Simulation summary

Crystal; Space group; Case; Functional; Remark; Result
NbTiGeSi₃; C2; uniaxial strain ∥ [100]: -1%; GGA-PBE; -; density of states at the Fermi level 0.264 states/eV per atom
VSiC2; P-4m2; -; GGA-PBE; -; cell volume per atom 11.2 Å^3/atom
LaMnCoGe2; I-4m2; -; GGA-PBE; "not the ground state; doubtful"; "ρ 7.354 g/cm³; avg. NN distance r_NN 2.582 Å; lattice parameter a 4.117 Å; unit-cell parameter c 10.60 Å; average distance from the Co site to its 4 nearest neighbors 2.423 Å"
GeSi2N4; P21/m; +0.8% uniaxial strain along [010]; revPBE; -; calculated VBM–CBM gap 3.70 eV